{"formula": "ordered ZnSe0.8Te0.2", "sg": "R3m", "xc": "DFT-PBEsol", "B0 [GPa]": 61}
{"formula": "ordered AlAs0.5Sb0.5", "sg": "P-4m2", "xc": "DFT (LDA)", "B0 [GPa]": 64}
{"formula": "InN2V4Zn", "sg": "P-6m2", "xc": "SevenNet-0 (machine-learned potential)", "B0 [GPa]": 124}
{"formula": "Ba2FeLi", "sg": "R3m", "xc": "PET-OMat-S (machine-learned potential)", "remark": "not the ground state", "B0 [GPa]": 14}
{"formula": "Mo3Ta4", "sg": "I4/mmm", "xc": "DFT-r2SCAN", "B0 [GPa]": 232}
{"formula": "CoIn4", "sg": "Pm-3m", "xc": "DFT-PBEsol", "B0 [GPa]": 65}
{"formula": "Al3AsNP", "sg": "P3m1", "xc": "DFT-PBEsol", "B0 [GPa]": 93}
{"formula": "Hf3TiP4", "sg": "P3m1", "xc": "MACE-MPA-0 (machine-learned potential)", "B0 [GPa]": 128}
{"formula": "BaC3Ca2N6", "sg": "C2/m", "xc": "DFT-PBEsol", "B0 [GPa]": 66}
{"formula": "cubic Ca2Sn", "sg": "Fm-3m", "xc": "PET-OMAD-S (machine-learned potential)", "B0 [GPa]": 42}
{"formula": "löllingite (iron diarsenide)", "case": "at 8 GPa", "xc": "DFT-PBEsol", "B0 [GPa]": 197}
{"formula": "Al4BiNP2", "sg": "P-4m2", "xc": "DFT (LDA)", "B0 [GPa]": 88}
{"formula": "FeGa6Ru", "sg": "Pmn21", "xc": "DFT-PBEsol", "B0 [GPa]": 119}
{"formula": "La2Mn2O3Te2", "sg": "Immm", "xc": "DFT-PBEsol", "B0 [GPa]": 70}
{"formula": "BaLaSn2Zn2", "sg": "P-3m1", "xc": "DFT-PBEsol", "B0 [GPa]": 51}
{"formula": "AsIn7P6", "sg": "R3m", "xc": "PET-MAD-S 1.6 (machine-learned potential)", "B0 [GPa]": 63}